First-principles data

Calculations on ScTiZr₆Cu₄ (I4mm) (+2.4% biaxial strain parallel to (001)) with DFT (r2SCAN) yield a DOS near EF (about ±0.4 eV) of 0.763 states/eV per atom, a strain-induced change in total energy of 9.234 meV per atom and an average in-plane stress (tensile positive) of 3.187 GPa.

Calculations on ZrMoCo₄ (F-43m) with DFT (PBEsol) yield a formation enthalpy of -0.13 eV per atom.